First-principles data

a 2-atom Au cluster on W(110), unreacted with the surface by RPBE (remark: the same calculation in r2SCAN+rVV10 missed its lab check) -> energy of the heaped or upright form less the flat-lying form 1.54 eV
Pt_4 cluster on the clean TaC(100) surface, before reaction with the surface by RPBE (remark: the same calculation in r2SCAN+rVV10 missed its lab check) -> energy of the heaped or upright form less the flat-lying form -0.18 eV
adsorbed Ir cluster of size n = 5 on Co(0001), before reaction with the surface by RPBE (remark: the same calculation in r2SCAN+rVV10 missed its lab check; a larger cell may hold a lower, longer shape; rests on an intact structure that is metastable against reacting with the surface) -> energy of the heaped or upright form less the flat-lying form 0.83 eV
5-atom aluminum cluster on the bare (0001) face of β-Si3N4, before reaction with the surface by r2SCAN+rVV10 (remark: this method missed its lab check; the surface is metastable, as it has a lower form) -> energy of the heaped or upright form less the flat-lying form 0.68 eV
a 3-atom Ag cluster on Si(100)-(2×1), with one H on each dimer atom, unreacted with the surface by GGA-PBEsol (remark: the same calculation in r2SCAN+rVV10 missed its lab check; the flat form isn't level) -> energy of the heaped or upright form less the flat-lying form 0.29 eV
a 5-atom Sn cluster on Ta(110), unreacted with the surface by GGA-PBEsol (remark: the same calculation in r2SCAN+rVV10 missed its lab check) -> energy of the heaped or upright form less the flat-lying form 0.84 eV
a 3-atom Ru cluster on bare β-Mo2N(001), unreacted with the surface by GGA-PBEsol (remark: the same calculation in r2SCAN+rVV10 missed its lab check; rests on an intact structure that is metastable against reacting with the surface; the heaped form may be barely stable, or a saddle) -> energy of the heaped or upright form less the flat-lying form 1.86 eV
adsorbed Co cluster of size n = 4 on Al(111), before reaction with the surface by RPBE (remark: the same calculation in r2SCAN+rVV10 missed its lab check; a larger cell may hold a lower, longer shape; rests on an intact structure that is metastable against reacting with the surface) -> energy of the heaped or upright form less the flat-lying form 0.47 eV
adsorbed Pt cluster of size n = 2 on Ir(111), before reaction with the surface by GGA-PBEsol (remark: the same calculation in r2SCAN+rVV10 missed its lab check) -> energy of the heaped or upright form less the flat-lying form 2.54 eV
a 6-atom Au cluster on monolayer 1T-HfS2, unreacted with the surface by rev-vdW-DF2 (remark: the same calculation in r2SCAN+rVV10 missed its lab check; the flat form isn't level) -> energy of the heaped or upright form less the flat-lying form -0.11 eV
4-atom manganese nucleus on the surface of monolayer WS2, before reaction with the surface by HSE06+D3(BJ)//r2SCAN+rVV10 (remark: the same calculation in r2SCAN+rVV10 missed its lab check) -> energy of the heaped or upright form less the flat-lying form -0.02 eV
Pd 5-atom cluster supported on TiN(111) with a complete NH layer occupying the next layer of N sites, before reaction with the surface by r2SCAN+rVV10 (remark: this method missed its lab check; a lower flat form between the capping groups may have been missed; an idealized termination) -> energy of the heaped or upright form less the flat-lying form -1.33 eV
Cu cluster (n = 5) deposited on α-cristobalite SiO2(101) with 4.9 Q³ (single) silanols per nm², before reaction with the surface by r2SCAN+rVV10 (remark: this method missed its lab check; may include a change of the surface itself; the flat form isn't level) -> energy of the heaped or upright form less the flat-lying form 0.03 eV
4-atom aluminum nucleus on the surface of monolayer WSe2, before reaction with the surface by rev-vdW-DF2 (remark: the same calculation in r2SCAN+rVV10 missed its lab check) -> energy of the heaped or upright form less the flat-lying form 0.68 eV
a 4-atom Bi cluster on graphene, unreacted with the surface by r2SCAN+rVV10 (remark: this method missed its lab check) -> energy of the heaped or upright form less the flat-lying form -1.50 eV
supported Ti_4 cluster on bare WC(0001), W-terminated, before reaction with the surface by RPBE (remark: the same calculation in r2SCAN+rVV10 missed its lab check) -> energy of the heaped or upright form less the flat-lying form 2.13 eV